## (11-20)-oriented rhombohedral MgSc4PdCu2 surface [R-3m], d_slab = 7.0 Å
HSE12s results
remark: doubtful: it includes the strain energy of another functional's geometry
surface energy: 1.26 J/m2

## ScAl2 [P63/mmc], (10-10) surface, 9.2 Å film
DFT (r2SCAN) results
surface energy: 1.42 J/m2

## (10-10)-oriented trigonal Tl2ZrF6 surface [P-3m1], d_slab = 10.5 Å
PET-OMAD-S (machine-learned potential) results
surface energy: 0.11 J/m2

## (0 1 0)-oriented orthorhombic MnVSb2O8 surface [Cmmm], d_slab = 9.8 Å
SevenNet-l3i5 (machine-learned potential) results
surface energy: 0.46 J/m2

## (11-20)-oriented rhombohedral LiSnBr3 surface [R3c], d_slab = 3.6 Å
DFT (r2SCAN) results
remark: doubtful: it includes the strain energy of another functional's geometry
surface energy: 0.12 J/m2

## (11-20)-oriented trigonal Ir2Cu3Al3 surface [P3m1], d_slab = 10.4 Å
r2SCAN+SOC results
remark: doubtful: it includes the strain energy of another functional's geometry
surface energy: 1.71 J/m2

## (0001)-oriented rhombohedral Ti2TaMo2 surface [R-3m], d_slab = 4.6 Å
r2SCAN+SOC results
surface energy: 2.33 J/m2

## (1 0 0)-oriented monoclinic Fe2Co3Ni2 surface [C2/m], d_slab = 7.7 Å
DFT (r2SCAN) results
surface energy: 2.57 J/m2

## Mg2AgGaSe4 [I-42m], (100) surface, 14.9 Å film
hybrid DFT (HSE06) results
surface energy: 0.68 J/m2

## (0 0 1)-oriented monoclinic TiNb4 surface [C2/m], d_slab = 8.3 Å
hybrid DFT (HSE06) results
remark: doubtful: it includes the strain energy of another functional's geometry
surface energy: 2.59 J/m2

## (1 1 0)-oriented tetragonal ordered ScIn0.8Ga0.2 surface [P4/mmm], d_slab = 9.0 Å
DFT (LDA) results
remark: doubtful: it includes the strain energy of another functional's geometry
surface energy: 1.31 J/m2

## (0 1 0)-oriented orthorhombic BaAu2GeTe4 surface [I222], d_slab = 11.9 Å
DFT (r2SCAN) results
surface energy: 0.16 J/m2

## (1 0 1)-oriented tetragonal LaSc5Rh4 surface [P4/mmm], d_slab = 12.6 Å
r2SCAN+SOC results
remark: doubtful: it includes the strain energy of another functional's geometry
surface energy: 1.75 J/m2

## SrPdAs [P63/mmc], (11-20) surface, 4.2 Å film
MACE-MPA-0 (machine-learned potential) results
surface energy: 0.89 J/m2

## (11-20)-oriented trigonal MgZn3SSe3 surface [P3m1], d_slab = 9.9 Å
r2SCAN+SOC results
remark: doubtful: it includes the strain energy of another functional's geometry
surface energy: 0.39 J/m2

## (1 0 0)-oriented tetragonal CaAg2Zn2 surface [I4/mmm], d_slab = 8.3 Å
PET-MAD-S 1.6 (machine-learned potential) results
surface energy: 0.86 J/m2

## Mg2LaPt2 [I4/mmm], (100) surface, 6.1 Å film
N12 results
remark: doubtful: it includes the strain energy of another functional's geometry
surface energy: 1.17 J/m2

## (10-11)-oriented rhombohedral Nb2W5 surface [R-3m], d_slab = 7.6 Å
DFT (r2SCAN) results
surface energy: 3.60 J/m2

## (0 0 1)-oriented monoclinic LiBeN surface [P21/c], d_slab = 9.4 Å
PET-OMat-S (machine-learned potential) results
surface energy: 2.41 J/m2

## (0 1 0)-oriented orthorhombic BaRu2Ge2 surface [Fddd], d_slab = 13.1 Å
r2SCAN+SOC results
remark: doubtful: it includes the strain energy of another functional's geometry
surface energy: 1.57 J/m2

## (10-11)-oriented rhombohedral Ir2Ni3 surface [R-3m], d_slab = 6.8 Å
DFT (r2SCAN) results
surface energy: 2.62 J/m2

## (0 1 0)-oriented orthorhombic iron pernitride surface [Pnnm], d_slab = 11.4 Å
MACE-MPA-0 (machine-learned potential) results
surface energy: 1.17 J/m2

## (0 0 1)-oriented tetragonal PtNi2 surface [I41/amd], d_slab = 11.0 Å
hybrid DFT (HSE06) results
remark: doubtful: it includes the strain energy of another functional's geometry
surface energy: 1.46 J/m2

## CdHg4Te5 [Imm2], (100) surface, 9.2 Å film
DFT (r2SCAN) results
remark: doubtful: the cells may differ in a second way, such as a distortion that only some of them made, so their differences needn't come from the stated change
surface energy: 0.17 J/m2